Simulation summary

r²SCAN+rVV10 predicts that SrCd2SbP (space group P21/m, no. 11) has an E_f of -0.67 eV per atom.
r²SCAN+rVV10 predicts that SrCaSi (space group Pnma, no. 62) has an electron density-of-states effective mass of 0.38 m₀, an electron effective mass in the lightest direction of 0.12 m₀, an effective electron mass mn* in the direction of largest mass of 0.79 m₀, a vertical energy gap from the conduction band edge to the next band up of 0.82 eV, a density of states effective mass of holes mdh of 1.91 m₀ and an effective hole mass mh* along the direction of smallest mass of 0.43 m₀.
r²SCAN+rVV10 gives HgTaS2 (space group Pmc21, no. 26) an E_f of -0.92 eV per atom.
HSE06 predicts that LuOCl (space group P4/nmm, no. 129) has a net spin moment of 0.00 μB/atom.
r²SCAN+rVV10 with independent particles and HSE06's gap, where absorption reaches 1 per μm gives CsK2Cu3As2 (space group R-3m, no. 166) (remark: by direct transitions alone, 0.11 eV above the indirect gap) a photon energy at α = 1 × 10⁴ cm⁻¹ of 1.96 eV.
r²SCAN, for the best-conducting or the mean polarisation predicts that Li3BaHg2 (space group P6/mmm, no. 191) has a lowest plasmon energy for the electric field along the most conductive direction or averaged over directions of 4.35 eV.
r2SCAN predicts that KYO2 (space group R-3m, no. 166) has a crystal density of 4.15 g cm⁻³, an E_compound − E_competing phases of -141 meV atom⁻¹ and a crystal binding energy relative to isolated atoms of 5.68 eV per atom.
HSE06 predicts that MgZn2P2 (space group P-3m1, no. 164) has a theoretical minimum direct energy gap of 2.16 eV.
r²SCAN+rVV10 gives CsPCl6 (space group R-3, no. 148) a theoretical VBM–CBM gap of 2.30 eV.
r²SCAN+rVV10 gives PbAlI5 (space group P4/n) a largest principal effective mass of holes of 3.59 m₀, a VB1–VB2 splitting at the VBM of 0.00 eV, a closest approach in energy of the next band to the lowest conduction band in the vicinity of the CBM of 0.00 eV, a smallest energy separation to the next band among states near the valence band maximum of 0.00 eV and a limited electron density-of-states effective mass of 1.65 m₀.
r²SCAN+rVV10 gives LiAgZnS2 (space group P2/m, no. 10) a minimum optical vibrational frequency of 22 1/cm, a top of the phonon spectrum at Γ with the LO–TO correction applied of 442 1/cm and a frequency of Ag vibrating in phase with its periodic images of 62 1/cm.
r2SCAN gives Tl2Si2O7 (space group C2/m, no. 12) a conduction-band effective mass of 0.33 m₀.
r²SCAN+rVV10 predicts that Sr3Bi2O3Te3 (space group R3m, no. 160) has a crystal density of 6.28 g cm⁻³, an E_compound − E_competing phases of 72 meV atom⁻¹ and a crystal binding energy relative to isolated atoms of 4.20 eV per atom.
r²SCAN+rVV10 predicts that LuScTeO6 (space group P312, no. 149) has a cell volume per atom of 12.4 Å³/atom.
r2SCAN gives Co3Cu2Be2Al2 (space group I4/mmm, no. 139) (remark: the magnetic order is undecided) a net spin moment of 0.00 μB/atom.
r2SCAN predicts that Na4BaP2 (space group R-3m, no. 166) has an ε∞ (r2SCAN) of 6.87.